Simulation summary

rhombohedral YSc4Al2 intermetallic [R-3m] by r2SCAN -> mean imaginary part of the interband dielectric function from 800 to 2500 nm 34
Sc3ZnGa2 [P-3m1] by r2SCAN -> mean imaginary part of the interband dielectric function from 800 to 2500 nm 18
orthorhombic Co4RhIr intermetallic [Immm] by r2SCAN -> mean imaginary part of the interband dielectric function from 800 to 2500 nm 47
tetragonal V3Mn2 intermetallic [P4/mmm] by r2SCAN -> mean imaginary part of the interband dielectric function from 800 to 2500 nm 39
monoclinic Cu8Au3 intermetallic [C2/m] by r2SCAN -> mean imaginary part of the interband dielectric function from 800 to 2500 nm 13
tetragonal YRh2Sn intermetallic [P4/mmm] by r2SCAN -> mean imaginary part of the interband dielectric function from 800 to 2500 nm 25
Sr2Pt6Ge3 [P-62m] by r2SCAN -> mean imaginary part of the interband dielectric function from 800 to 2500 nm 31
tetragonal VW4Cr3 intermetallic [P4/mmm] by r2SCAN -> mean imaginary part of the interband dielectric function from 800 to 2500 nm 43
tetragonal LaCuAl3 intermetallic [I-4m2] by r2SCAN -> mean imaginary part of the interband dielectric function from 800 to 2500 nm 27
orthorhombic La2RuIrIn4 intermetallic [Amm2] by r2SCAN -> mean imaginary part of the interband dielectric function from 800 to 2500 nm 22
tetragonal Ca2AgGa3Al4 intermetallic [P-4m2] by r2SCAN -> mean imaginary part of the interband dielectric function from 800 to 2500 nm 26
monoclinic Ni2Hf4SbP [Pm] by r2SCAN -> mean imaginary part of the interband dielectric function from 800 to 2500 nm 34